With derived from perturbation theory for the dielectric response (r2SCAN), we obtain for K2PdAs2 (Cmcm) a refractive index for light polarised along the slowest principal axis of 3.13 and an average Pd BEC of -0.07 e. With derived from perturbation theory for the dielectric response (r2SCAN), we obtain for LiVO₃ (lithium vanadium oxide) (R3c) a refractive index for light polarised along the slowest principal axis of 2.44 and a max. principal BEC of V of 6.37 e. With derived from perturbation theory for the dielectric response (r2SCAN), we obtain for ZnNbOCl₄ (Cm) a refractive index for light polarised along the slowest principal axis of 2.18 and a max. principal BEC of Nb of 10.24 e. With derived from perturbation theory for the dielectric response (r2SCAN), we obtain for PdAs2 (C2/c) a refractive index for light polarised along the slowest principal axis of 5.16 and an average Pd BEC of -1.67 e. Calculations on TaO₂I (Imm2) with derived from perturbation theory for the dielectric response (r2SCAN) yield a refractive index for light polarised along the slowest principal axis of 2.61 and a max. principal BEC of Ta of 9.97 e. With derived from perturbation theory for the dielectric response (r2SCAN), we obtain for TlBiTe2 (R-3m) a refractive index for light polarised along the slowest principal axis of 4.92 and an average Bi BEC of 6.94 e. With derived from perturbation theory for the dielectric response (r2SCAN), we obtain for CsHfIO₆ (Imma) a refractive index for light polarised along the slowest principal axis of 1.99 and a max. principal BEC of Hf of 7.22 e. With derived from perturbation theory for the dielectric response (r2SCAN), we obtain for TlPb₂SbTe₄ (Cmmm) a refractive index for light polarised along the slowest principal axis of 5.23 and an average Sb BEC of 7.78 e.